With ωB97X-D3(BJ), we obtain for the product complex (PC) for the ligand exchange BH(CH$_{3}$)$_{2}$(g) + AlH$_{3}$(g) → BH$_{2}$CH$_{3}$(g) + AlH$_{2}$(CH$_{3}$)(g) (multiplicity: singlet) a B–C distance (bond broken in the reaction) of 3.54 Å, a MBO(B–C) for the bond broken during the reaction of 0.00, an Al–H distance (bond broken in the reaction) of 2.91 Å, a MBO(Al–H) for the bond broken during the reaction of 0.00, a B–H distance (bond formed in the reaction) of 1.20 Å and a MBO of the B–H bond that forms in the reaction of 0.99.